1. MgNiTiO(PO₄)₂ [#62], (100)-oriented surface: r2SCAN+U (remark: perhaps lowered by a distortion) surface formation energy 2.34 J m⁻²
2. (NH₄)₄NbW₃O₁₂ [#119], (001)-oriented surface: DFT (r2SCAN) surface formation energy 0.83 J m⁻²
3. SrSnTe₂ [#12], (001)-oriented surface: DFT (r2SCAN) surface formation energy 0.28 J m⁻²
4. CsAlSeS [#9], (010)-oriented surface: DFT (r2SCAN) surface formation energy 0.10 J m⁻²
5. HgCdP₄ [#7], (001)-oriented surface: DFT (r2SCAN) surface formation energy 0.44 J m⁻²
6. ReRuOsB₆ [#164], (01-13)-oriented surface: DFT (r2SCAN) surface formation energy 3.07 J m⁻²
7. Na₆LiSc₁₄As₇S₁₄ [#148], (12-35)-oriented surface: r2SCAN+rVV10 (remark: may be polar) surface formation energy 0.86 J m⁻²
8. V₃N [#20], (111)-oriented surface: DFT (r2SCAN) surface formation energy 2.74 J m⁻²
9. NaMg2BiSe [P21/c], (100) surface: r2SCAN+rVV10 surface formation energy 0.34 J m⁻²
10. SrGa₄ThN₆ [#8], (110)-oriented surface: DFT-PBEsol surface formation energy 1.29 J m⁻²
11. AcSb [#225], (100)-oriented surface: r2SCAN+rVV10 surface formation energy 0.64 J m⁻²
12. Cr₄C₃N [#187], (11-21)-oriented surface, no spin: DFT (r2SCAN) surface formation energy 3.70 J m⁻²